First-principles data

Hg4Mg2Si3Te11 (P1) by r2SCAN -> magnetic moment 0.0 μB per atom
chromium(IV) fluoride (CrF4) (Cc) by r²SCAN+U -> magnetic moment 0.0 μB per atom
SO3Cl2 (P21) by rev-vdW-DF2 -> magnetic moment 0.0 μB per atom
Ga2Mn6TiGe4 (P6/mmm) by r2SCAN -> magnetic moment 1.0 μB per atom
Rb2LiCrBr6 (P-3m1) by r²SCAN+rVV10 -> magnetic moment 0.0 μB per atom
ZnPb2F6 (I4/mmm) by r2SCAN -> magnetic moment 0.0 μB per atom
Fe9Ge3O16 (Pm) by r2SCAN -> magnetic moment 1.0 μB per atom
WVSr2O6 (P2_1/c) by r²SCAN+U -> magnetic moment 0.0 μB per atom
AlMgKP2 (C2/m) by LAK -> magnetic moment 0.0 μB per atom
SnPd6Sb (Fm-3m) by r2SCAN -> magnetic moment 0.0 μB per atom
Ca2ZrAu3Sn3 (Imm2) by r2SCAN -> magnetic moment 0.0 μB per atom
ytterbium difluoride (YbF2) (Fm-3m) by r2SCAN -> magnetic moment 0.0 μB per atom